Q: What does r2SCAN+D3(BJ) give for a neutral Ba vacancy (site 2 of 2) in Ba3HfTi2O9 [P-3m1] (30-atom cell)?
A: The net spin magnetisation per cell is 2 μ_B and the max. atomic spin moment ms is 0.221 μ_B.

Q: What does r2SCAN meta-GGA give for the (100) surface of Au6Cu3Ga2 [P-1] (13.7 Å film) (remark: doubtful: the cells may differ in a second way, such as a distortion that only some of them made, so their differences needn't come from the stated change)?
A: The surface energy σ is 0.94 J m-2.

Task: estimate the HSE06 hybrid DFT result for the (100) surface of TaV2Co5 [I4/mmm] (7.2 Å film).
Answer: computed band-gap energy 0.00 eV

Q: What does HSE06 hybrid DFT give for the (101) surface of CuAl2Se4 [I-42m] (14.3 Å film)?
A: The computed band-gap energy is 0.00 eV.

Task: estimate the HISS result for the (100) surface of Au2Pd6Zr [C2/m] (thickness t = 8.4 Å).
Answer: workfunction 4.70 eV

Task: estimate the r2SCAN+SOC result for a Nb dopant on a Hf site (Nb_Hf) in Hf2Si2TaZr [Fmm2] (substituted fraction x = 1/12) (remark: doubtful: it includes the strain energy of another functional's geometry).
Answer: energy of substitution 0.29 eV

Task: estimate the HSE06+D3(BJ) result for AgGeSeS2 [C2/m].
Answer: computed band-gap energy 0.00 eV

Q: What does r2SCAN meta-GGA give for the neutral Sr self-interstitial (Sr_i) in AuSr2 [Pnnm] (24-site supercell, μ_Au at the Au-rich limit)?
A: The E_form is 1.75 eV.

Q: What does r2SCAN-L give for a neutral Y-on-Au antisite (next to 4 Al, 5 Au and 1 Y) in YAu8Al4 [P-1] (26-atom cell, from the pure elements) (remark: doubtful: it includes the strain energy of another functional's geometry)?
A: The E_form is -1.38 eV.

Q: What does HSE03 give for the (11-20) surface of NSnTi2 [P6_3/mmc] (thickness t = 7.8 Å) (remark: doubtful: it includes the strain energy of another functional's geometry)?
A: The surface energy σ is 1.51 J m-2.

Task: estimate the r2SCAN meta-GGA result for HfSc3Zn4 [P4/mmm].
Answer: cell length a 3.306 angstrom and c 13.35 angstrom

Task: estimate the DFT (PBEsol) result for CdCs2F6Ni [Fm-3m] (remark: not the ground state).
Answer: bulk elastic modulus 72 GPa

Q: What does r2SCAN+SOC give for a W dopant on a Nb site (W_Nb) in A15 Nb3Pt (substituted fraction x = 1/24) (remark: doubtful: it includes the strain energy of another functional's geometry)?
A: The energy of substitution is 0.74 eV.

Task: estimate the BLYP result for the (11-20) surface of CdPb2SeTe2 [P3m1] (thickness t = 6.6 Å) (remark: doubtful: it includes the strain energy of another functional's geometry).
Answer: surface energy σ 0.15 J m-2

Q: What does SevenNet-l3i5+D3(BJ) (machine-learned potential) give for Al5InGa2Sb4As4 [P1]?
A: The volume is 26.9 Å³/atom.

Q: What does r2SCAN meta-GGA give for the (100) surface of CoIr2Zn [I-4m2] (thickness t = 3.7 Å)?
A: The workfunction is 4.13 eV.

Task: estimate the HLE16 result for Sb substituting for S in Cu2Al2STe3 [C2] (1 in 4).
Answer: computed largest energy gap near the Fermi level 1.468 eV and computed energy gap between occupied and unoccupied states 0.000 eV

Task: estimate the BEEF-vdW result for Pt substituting for Fe (site 1 of 3) in Fe7Co [I4/mmm] (1 in 28) (remark: doubtful: it includes the strain energy of another functional's geometry).
Answer: energy of substitution -0.42 eV

Task: estimate the HSE06 hybrid DFT result for B2 InYb.
Answer: mean density of states in a window of roughly ±0.4 eV centred on EF 0.402 states/eV per atom

Task: estimate the HSE06 hybrid DFT result for HfNb2Ni4Si8Ta [I4mm].
Answer: net spin moment 0.18 μB/atom

Task: estimate the SCAN result for C4SiTa2Zr4 [C2/m] (remark: doubtful: it includes the strain energy of another functional's geometry).
Answer: alloy formation enthalpy from the C2/m parent compounds Zr4Ta2C5 and Zr4Ta2Si5 167.0 meV per atom

Q: What does HSE06 hybrid DFT give for the (10-10) surface of C14 Laves phase LuRe2 (thickness t = 4.6 Å)?
A: The workfunction is 3.30 eV.

Task: estimate the DFT (PBEsol) result for Al12MoNb2 [Cm].
Answer: formation energy -0.20 eV per atom

Task: estimate the r2SCAN meta-GGA result for a Ti dopant on an Y site (Ti_Y) in CuO8W2Y [P2/c] (substituted fraction x = 1/4).
Answer: net spin magnetisation per cell 1 μ_B and max. atomic spin moment ms 0.702 μ_B

Task: estimate the HSE06 hybrid DFT result for a neutral As vacancy defect (v_As) in AlAs4Ga2In [I-42m] (32-atom supercell, referenced to the pure elements) (remark: doubtful: it includes the strain energy of another functional's geometry).
Answer: E_form 3.43 eV

Q: What does r2SCAN+SOC give for neutral Au on the La site (Au_La) in Al4Au3La2Pt [P-4m2] (30-atom supercell, referenced to the pure elements) (remark: doubtful: it includes the strain energy of another functional's geometry)?
A: The E_form is 3.57 eV.

Task: estimate the HSE06 hybrid DFT result for WSnS4 [P1].
Answer: computed band-gap energy 0.00 eV

Q: What does DFT (PBEsol) give for AlScTiZr [P4/nmm]?
A: The mean density of states in a window of roughly ±0.4 eV centred on EF is 1.008 states/eV per atom.

Task: estimate the DFT (PBEsol) result for Ti5Ru4Al [P4/mmm].
Answer: volume 14.4 Å³/atom

Q: What does MACE-MPA-0 (machine-learned potential) give for a neutral Ga vacancy defect (v_Ga) in GaN [P4_2/mnm] (32-site supercell, μ_Ga at the Ga-rich limit)?
A: The E_form is 5.28 eV.

Task: estimate the DFT (PBEsol) result for As substituting for Pb in inverse perovskite Ba3PbO [Pm-3m] (1 in 7).
Answer: energy of substitution -0.45 eV

Q: What does DFT-LDA give for a S dopant on a Se site (S_Se) (next to 4 Cr) in Cr5MgSe8 [I-4m2] (substituted fraction x = 1/16) (remark: doubtful: it includes the strain energy of another functional's geometry)?
A: The energy of substitution is -0.68 eV.